[DFT (LDA)] Y3PSb2 (I4/mmm, No. 139), (110) slab, 11.9 Å thick film: electronic density of states near the Fermi level (within about 0.2 eV) = 0.119 states/eV per atom
[hybrid DFT (HSE06)] Zn5Co6Hf (Cmmm, No. 65), (010) slab, 18.2 Å thick film (remark: doubtful: the cells may be in different spin or electronic states, so their differences needn't come from the stated change): electronic density of states near the Fermi level (within about 0.2 eV) = 0.435 states/eV per atom
[vdW-DF-C09] lanthanum dibromide (LaBr2) (R3m, No. 160), 2D form, 1L: electronic density of states near the Fermi level (within about 0.2 eV) = 1.424 states/eV per atom
[SOGGA] MgNi4P2 (R-3m), (11-20) surface, 7.5 Å film: electronic density of states near the Fermi level (within about 0.2 eV) = 0.726 states/eV per atom
[HSEsol] V11Cr (Cmmm), (010) surface, 18.8 Å film: electronic density of states near the Fermi level (within about 0.2 eV) = 1.146 states/eV per atom
[DFT (LDA)] CaYCu2Ga4 (Amm2), (110) surface, 3.6 Å film: electronic density of states near the Fermi level (within about 0.2 eV) = 0.536 states/eV per atom
[r2SCAN+SOC] Au3Pt (P-6m2, No. 187): electronic density of states near the Fermi level (within about 0.2 eV) = 0.376 states/eV per atom, mean magnitude of the group velocity on the Fermi surface = 8.827 10⁵ m/s
[r2SCAN+SOC] GaMoTa2 (P4/mmm, No. 123), (110) slab, 4.7 Å thick film: electronic density of states near the Fermi level (within about 0.2 eV) = 0.844 states/eV per atom
[TASK] Al2NiIr2Ru3, (110) surface slab, ≈8-Å-thick layer with the outermost Al substituted by Ga, indices in the ordered crystal's lattice basis: electronic density of states near the Fermi level (within about 0.2 eV) = 0.932 states/eV per atom
[HISS] WNbO4 (I4_1md, No. 109), (110) slab, 4.9 Å thick film: electronic density of states near the Fermi level (within about 0.2 eV) = 0.077 states/eV per atom
[rev-vdW-DF2] Mo10Ta (C2/m, No. 12), (110) slab, 12.4 Å thick film: electronic density of states near the Fermi level (within about 0.2 eV) = 0.746 states/eV per atom
[DFT (r2SCAN)] Ag4Cu, (0001) film, about 11 Å thick ({111} on the underlying cubic axes), with Li for the outermost Ag: electronic density of states near the Fermi level (within about 0.2 eV) = 0.353 states/eV per atom